First-principles data

the reaction CCHCCHCHCC* → CHCCHCHCC* + C* on Ru(10-11) by optB88-vdW//rev-vdW-DF2 (remark: the same calculation in rev-vdW-DF2 missed its lab check) → activation barrier from the adsorbed reactant 1.06 eV